First-principles data

compound & space group & theory & magnetocrystalline anisotropy constant [MJ/m³] & MAE [meV per magnetic atom] \\
\hline
scandium tantalum vanadium oxide ScTaV2O6 & R3 & r²SCAN + SOC & 0.036 & 0.013 \\